DFT results

Task: estimate the LDA (VWN) result for Mg<sub>3</sub>CuO<sub>4</sub> (magnesium copper oxide) (space group Pm-3m) (+1% (001) biaxial strain).
Answer: average DOS within approximately ±0.2 eV of the Fermi level 0.171 states/eV per atom

Q: What does DFT-PBE give for tin monophosphide (space group I4mm) (-3% (001) biaxial strain, out-of-plane dimension fixed)?
A: The average DOS within approximately ±0.2 eV of the Fermi level is 0.233 states/eV per atom, the average Fermi velocity is 13.95 10⁵ m/s, the total energy per atom referenced to zero strain is 28.82 meV atom⁻¹ and the mean in-plane stress σ<sub>∥</sub> (positive = tensile) is -7.371 GPa.

Task: estimate the DFT-PBEsol result for the Nb-Mo compound NbMo<sub>5</sub> (space group Cmmm) (+2% (001) biaxial strain, out-of-plane dimension fixed).
Answer: average DOS within approximately ±0.2 eV of the Fermi level 0.554 states/eV per atom and mean in-plane stress σ<sub>∥</sub> (positive = tensile) 10.79 GPa

Task: estimate the DFT (LDA) result for AuInO<sub>2</sub> (gold indium oxide) (space group P6<sub>3</sub>/mmc) (+2.4% strain along [11-20], no Poisson relaxation) (remark: doubtful).
Answer: average DOS within approximately ±0.2 eV of the Fermi level 0.070 states/eV per atom

Q: What does PBE+U give for IrMoO5 (space group Amm2)?
A: The average DOS within approximately ±0.2 eV of the Fermi level is 0.254 states/eV per atom.

Q: What does DFT-PBEsol give for the Ti-Al compound TiAl<sub>2</sub> (space group Cmmm) ([010]–[100] shear strain: +5.4%)?
A: The average DOS within approximately ±0.2 eV of the Fermi level is 0.427 states/eV per atom, the total energy per atom referenced to zero strain is 12.29 meV atom⁻¹ and the shear stress component is 4.694 GPa.

Task: estimate the DFT (r2SCAN) result for ZrTi<sub>3</sub>Si<sub>2</sub>Ge<sub>2</sub> (space group Pm) (+1.6% (010) biaxial strain, out-of-plane dimension fixed).
Answer: average DOS within approximately ±0.2 eV of the Fermi level 0.421 states/eV per atom, total energy per atom referenced to zero strain 7.992 meV atom⁻¹ and mean in-plane stress σ<sub>∥</sub> (positive = tensile) 4.924 GPa

Task: estimate the DFT-PBEsol result for Co<sub>2</sub>Ni<sub>2</sub>SiGe<sub>3</sub> (space group Pm).
Answer: average DOS within approximately ±0.2 eV of the Fermi level 0.419 states/eV per atom

Task: estimate the DFT (r2SCAN) result for Ir<sub>2</sub>Si (iridium silicide) (space group P6<sub>3</sub>/mmc) (constrained to the Ni<sub>2</sub>Si lattice).
Answer: average DOS within approximately ±0.2 eV of the Fermi level 0.331 states/eV per atom

Q: What does WC give for TiWCB (space group R3m) (constrained to the TiWCN lattice)?
A: The average DOS within approximately ±0.2 eV of the Fermi level is 0.346 states/eV per atom and the average Fermi velocity is 4.748 10⁵ m/s.

Q: What does DFT-PBEsol give for HfRhGe (hafnium rhodium germanide) (space group P-62m)?
A: The average DOS within approximately ±0.2 eV of the Fermi level is 0.653 states/eV per atom.

Q: What does PW91 give for Sr2FePtO6 (space group P4/mmm)?
A: The average DOS within approximately ±0.2 eV of the Fermi level is 0.450 states/eV per atom, the spin polarisation in the vicinity of the Fermi level is -36.68 % and the maximum spin magnetic moment on a single atom is 3.336 μB.

Q: What does DFT (LDA) give for CoNiIn2 (space group P4/mmm) (-2.4% biaxial strain in the (001) plane)?
A: The average DOS within approximately ±0.2 eV of the Fermi level is 0.614 states/eV per atom, the average Fermi velocity is 4.124 10⁵ m/s, the spin polarisation in the vicinity of the Fermi level is 9.63 %, the maximum spin magnetic moment on a single atom is 0.302 μB, the total energy per atom referenced to zero strain is 5.259 meV atom⁻¹ and the mean in-plane stress σ<sub>∥</sub> (positive = tensile) is -2.246 GPa.

Q: What does DFT (r2SCAN) give for CoPt2NiSi4 (space group Pm)?
A: The average DOS within approximately ±0.2 eV of the Fermi level is 0.278 states/eV per atom.

Task: estimate the PBE+D3(BJ) result for TiPtS<sub>2</sub>Se<sub>2</sub> (space group C2/m) (constrained to the SnPtS<sub>2</sub>Se<sub>2</sub> lattice).
Answer: average DOS within approximately ±0.2 eV of the Fermi level 0.320 states/eV per atom

Q: What does DFT-PBE give for Zr3VN (space group Cmcm)?
A: The average DOS within approximately ±0.2 eV of the Fermi level is 0.845 states/eV per atom, the spin polarisation in the vicinity of the Fermi level is 5.97 % and the maximum spin magnetic moment on a single atom is 1.736 μB.